Simulation summary

## orthorhombic perovskite lanthanum chromium oxide, temperature: 600
Boltzmann equation in the hybrid HSE06 results
remark: without scattering by spins
mean lattice thermal conductivity at 600 K by the Boltzmann equation in HSE06: 3.47 W/(m K)
lattice thermal conductivity in its worst direction at 600 K by the Boltzmann equation in HSE06: 3.17 W/(m K)
ratio of the best direction's lattice thermal conductivity to the worst's at 600 K by the Boltzmann equation in HSE06: 1.17